First-principles data

[r²SCAN+rVV10] C2H8BiGeNS4 in P21, no. 4, neutral sulfur vacancy (VS), site 2a at 0.07 0.54 0.28, S-rich: unrelaxed defect formation energy = 2.39 eV, total moment difference (final − initial) = 0.0 μB
[r²SCAN] Mn5ON4 in Immm, no. 71, neutral manganese vacancy (VMn), site 4i at 0 0 0.39, Mn-rich: unrelaxed defect formation energy = 2.58 eV, total moment difference (final − initial) = 5 μB
[r²SCAN] murchisite (Cr5S6) in P-31c, neutral S vacancy, S-rich: unrelaxed defect formation energy = 2.83 eV, total moment difference (final − initial) = 0.6 μB
[r²SCAN+rVV10] HfMo2O8 in P-31c, neutral O vacancy, site 12i at 0.05 0.36 0.8, O-rich: unrelaxed defect formation energy = 5.08 eV, total moment difference (final − initial) = 0.0 μB
[r²SCAN+rVV10] Ba2CaSnSe4 in P2/m, no. 10, neutral selenium vacancy (VSe), site 2n at 0.27 0.5 0.25, Se-rich: unrelaxed defect formation energy = 4.18 eV, total moment difference (final − initial) = 0.0 μB
[r²SCAN] ThIrAl in P-62m, no. 189, neutral iridium vacancy (VIr), site 2d at 1/3 2/3 0.5, Ir-rich: unrelaxed defect formation energy = 2.90 eV, total moment difference (final − initial) = 0.0 μB
[r²SCAN] Ca2TiO4 in Pnma, no. 62, neutral oxygen vacancy (VO), site 8d at 0.16 0.54 0.28, O-rich: unrelaxed defect formation energy = 6.73 eV, total moment difference (final − initial) = 0.0 μB
[r²SCAN] Ga8SbAs7 in F-43m, neutral As vacancy, site 24g at 0.0 0.25 0.25, As-rich: unrelaxed defect formation energy = 3.88 eV, total moment difference (final − initial) = 1 μB
[r²SCAN] CaGe in Cmcm, no. 63, neutral calcium vacancy (VCa), Ca-rich: unrelaxed defect formation energy = 2.22 eV
[r²SCAN] Ta2C in Pnnm, no. 58, neutral tantalum vacancy (VTa), Ta-rich: unrelaxed defect formation energy = 5.53 eV, total moment difference (final − initial) = 0.0 μB
[r²SCAN] LaCoGe3 in I4mm, no. 107, neutral germanium vacancy (VGe), site 2a at 0 0 0.57, Ge-rich: unrelaxed defect formation energy = 1.79 eV, total moment difference (final − initial) = 0.0 μB
[r²SCAN] BaMgSi in P4/nmm, neutral Mg vacancy, Mg-rich: unrelaxed defect formation energy = 2.42 eV
[r²SCAN] Ti2AlC in R-3m, no. 166, neutral aluminum vacancy (VAl), Al-rich: unrelaxed defect formation energy = 2.36 eV, total moment difference (final − initial) = 0.0 μB
[r²SCAN] WN in Pm-3m, no. 221, neutral nitrogen vacancy (VN), N-rich: unrelaxed defect formation energy = 3.36 eV, total moment difference (final − initial) = 0.0 μB
[r²SCAN] Y3Ir2Ge3 in Cmcm, neutral Ge vacancy, site 8f at 0 0.13 0.04, Ge-rich: unrelaxed defect formation energy = 2.85 eV, total moment difference (final − initial) = 0.0 μB
[r²SCAN] Al4CO4 in Cmc21, no. 36, neutral oxygen vacancy (VO), site 4a at 0 0.44 0.7, O-rich: unrelaxed defect formation energy = 7.06 eV, total moment difference (final − initial) = 0.0 μB